a vacant Si site near the interface of SiO2 on 4H-SiC(1-100) (0.2 Å into the 4H-SiC from interface 2, at a site bonded to 3 C + 1 O) was studied in HISS (remark: one site in one model; shallow levels aren't counted; the defect moves or rebonds away from this site; a broken-symmetry spin state), where its stable charge with the Fermi level at the VBM of 4H-SiC equals 2 e and its stable charge with the Fermi level at the CBM of 4H-SiC equals -3 e.